formula & space group & theory & remark & net moment [μB/atom] \\
\hline
Fe$_4$CoBe$_{20}$Al$_5$ & I$\bar{4}$ & DFT-r2SCAN & - & 0.00 \\
HfRuTaO7 & Immm & r2SCAN+rVV10 & - & 0.10 \\
TiGe & Cmcm & DFT-r2SCAN & - & 0.00 \\
NiFe$_{10}$O$_{16}$ & C222$_1$ & r2SCAN+U & - & 0.44 \\
Mn$_3$O$_2$Se & C2/c & DFT-r2SCAN & - & 0.00 \\
AuCrSnTe$_5$ & Cm & r2SCAN+rVV10 & - & 0.00 \\
ScAlCO & P6$_3$mc & DFT-r2SCAN & - & 0.00 \\
ZrSe$_2$S & P2$_1$/m & r2SCAN+rVV10 & - & 0.00 \\
Ru$_3$O$_4$ & P$\bar{1}$ & DFT-r2SCAN & - & 0.01 \\
ZnGa2O2 & P63/mmc & DFT-r2SCAN & - & 0.00 \\
CuHf$_2$O$_5$ & P2$_1$2$_1$2$_1$ & DFT-r2SCAN & - & 0.00 \\
TiO2-II & Pbcn & r2SCAN+U & - & 0.00 \\
FeSb$_3$O$_6$ & P2$_1$/c & r2SCAN+U+rVV10 & - & 0.00 \\
Bi$_2$Sb$_3$P$_3$ & P4/mmm & r2SCAN+rVV10 & - & 0.00 \\
ZrRuO4 & I41/amd & DFT-r2SCAN & - & 0.00 \\
La$_3$TiO$_6$ & Cmc2$_1$ & r2SCAN+U & the magnetic order is undecided & 0.10 \\
BiNi$_2$AlO$_6$ & Imma & r2SCAN+U+rVV10 & - & 0.20 \\
MnScAlSe$_4$ & P3m1 & r2SCAN+rVV10 & - & 0.00 \\
YCu$_3$O$_3$ & Pnna & DFT-r2SCAN & - & 0.00 \\
Ti$_3$Ta$_2$Fe$_{10}$Sn$_5$ & I4/mmm & DFT-r2SCAN & - & 0.00 \\
AlC3N5 & P21/c & r2SCAN+rVV10 & - & 0.00 \\
SrCaVWO$_6$ & P$\bar{1}$ & DFT-HSE06 & - & 0.00 \\
YAgTa$_2$Te$_6$ & P2$_1$/m & r2SCAN+rVV10 & - & 0.00 \\
AlHfVO$_6$ & P2/c & DFT-r2SCAN & - & 0.00 \\
Y$_3$Ni$_6$N & Pm$\bar{3}$m & DFT-r2SCAN & - & 0.17 \\
FeZrO$_4$ & P1 & r2SCAN+U & - & 0.00 \\
MgGa$_2$GeO$_6$ & P2/c & DFT-r2SCAN & - & 0.00 \\
LiHgAs & Pnma & r2SCAN+rVV10 & - & 0.00 \\
Zn$_5$CN$_2$ & C222 & r2SCAN+rVV10 & - & 0.00 \\
Co$_5$NiPt$_2$ & P4/mmm & DFT-r2SCAN & - & 1.42 \\
Rh$_7$V$_3$O$_{20}$ & Cmmm & DFT-r2SCAN & - & 0.08 \\
Bi$_2$CoTe$_5$ & I4/mmm & r2SCAN+rVV10 & - & 0.00 \\